ordered GaP0.5Sb0.5 in C2/m, monoclinic; r2SCAN meta-GGA; c lattice constant: 7.068 Å; ρ: 6.038 g/cm3; ⟨d_NN⟩: 2.635 Å; average distance d_avg from P to the 6 nearest atoms: 2.544 Å
WTiMo2Te8 in P-6m2, P substituting for Te (site 1 of 4), 1 in 24; HSE06 hybrid DFT; electronic density of states near the Fermi level (within about 0.4 eV): 0.162 states/eV per atom
orthorhombic ZnSiN2 in Pna2_1, orthorhombic, tin substituting for silicon, 1 in every 8 substituted; DFT (PBEsol); calculated largest gap near E_F: 2.829 eV; calculated occupied-unoccupied gap: 2.829 eV
(100) Ni6SiS2 surface in I4mm, tetragonal, film 3.5 angstroms in thickness; HISS; electronic density of states near the Fermi level (within about 0.2 eV): 0.301 states/eV per atom
MoTaN in P4/nmm, tetragonal, lutetium substituting for tantalum, 1 in every 8 substituted; optB88-vdW; electronic density of states near the Fermi level (within about 0.4 eV): 0.275 states/eV per atom
In4Cu in P4/nbm, tetragonal; HSE06 hybrid DFT; calculated VBM–CBM gap: 0.00 eV
SbPS4 in C2221; HSE06 hybrid DFT; formation enthalpy: -0.21 eV/atom
GaNbO4 in P2/c, (001) surface, 9.9 Å film; HISS+SOC; calculated VBM–CBM gap: 5.03 eV
NiCo3As3S5 in R3, rhombohedral; DFT-LDA; electronic density of states near the Fermi level (within about 0.4 eV): 0.540 states/eV per atom
Co9YSi2 in I4_1/amd, tetragonal, platinum substituting for cobalt (12-fold site), 1 in every 18 substituted; DFT (PBEsol); electronic density of states near the Fermi level (within about 0.4 eV): 1.159 states/eV per atom; spin polarisation in the vicinity of the Fermi level: -37.33 %; net spin magnetisation per cell: 17.15 Bohr magnetons; largest atomic spin magnetic moment: 1.114 Bohr magnetons
CsPO2H2 in Pnma, orthorhombic, antimony substituting for phosphorus, 1 in every 8 substituted; DFT (PBEsol); calculated largest gap near E_F: 4.260 eV; calculated occupied-unoccupied gap: 4.260 eV
Cd2Zn4S2TeSe3 in Cm; vdW-DF-C09; alloy formation enthalpy from the P3m1 parent compounds CdZn2STe2 and CdZn2SSe2: 4.441 meV atom⁻¹
SnWS4 in C2/m, monoclinic, freestanding sheet, 4L; r²SCAN+D3(BJ); WF: 6.03 eV
RhLaC2 in P4_1, tetragonal, neutral interstitial rhodium, 32-site supercell, all Δμ = 0 relative to the elemental phases; SCAN+rVV10 (remark: doubtful: it includes the strain energy of another functional's geometry); energy of formation: 1.60 eV
Ti4ZrN2 in R-3m, rhombohedral; r²SCAN+rVV10; electronic density of states near the Fermi level (within about 0.4 eV): 0.866 states/eV per atom
Al4ZnPd3Sr2 in P-4m2, tetragonal; PET-OMat-S (machine-learned potential); volume per atom: 20.7 Å³/atom